Compound & Symmetry & Functional & Result \\
\hline
C17H15ClO & #2 & r2SCAN+rVV10 & VB1–VB2 splitting 0.19 eV \\
Ba3Ti4Ta4O21 & #15 & r²SCAN & elastic constant C46 0.2 GPa \\
MgScNpO6 & P-31c & HSE06 & calculated band gap Eg 2.85 eV \\
Ag5PS4Br2 & #38 & r²SCAN & effective electron mass in the b direction 0.20 m0; electron effective mass along c 0.27 m0; electron effective mass along the a axis 0.31 m0 \\